First-principles data

When Ni2PdZn8 (Cmmm) is calculated with r²SCAN, the formation energy is -0.20 eV per atom.
When Mg2Ir5ZnP2 (P4/mbm) is calculated with r²SCAN, the field gradient Vzz (Mg) is 0.79 ×10²¹ V/m², the field gradient's asymmetry (Mg) is 0.33, the quadrupole coupling size (Mg) is 3.79 MHz, the highest NQR line (Mg) is 1.11 MHz, the field gradient Vzz (Zn) is 0.52 ×10²¹ V/m² and the field gradient's asymmetry (Zn) is 0.00.
We ran r2SCAN+rVV10 shifted to the HSE06 gap on RbYSe4 (P4/nbm) and found that its refractive index at 589 nm (across c) is 3.07 and its refractive index at 589 nm (along c) is 2.33.
When ZnCr2O7 (P2_1) is calculated with r²SCAN, the shear modulus is 10.3 GPa, the Young's modulus is 25.1 GPa, the Poisson ratio is 0.22, the density is 2.92 g/cm³, the hydrostatic bulk modulus is 11.0 GPa and the universal anisotropy index is 2.6.